{"compound": "Si", "space_group": "Fd-3m", "system": "recoiling Si atom, bonded to 4 Si, 144-atom cell at 0 K, kicked about 3° off [111], 3° from pointing at a bonded neighbour, on a line that passes 0.1 Å from the Si atom 2.4 Å ahead, one trajectory after a recoil of 13.1 eV", "method": "r2SCAN molecular dynamics", "remark": "from the last frame, without relaxing", "number of vacant Si sites left": 1, "number of atoms left out of place (interstitial, shifted or on another element's site)": 1, "number of atoms that took a like atom's site": 0.00, "final distance of the struck atom from its site [Å]": 0.2}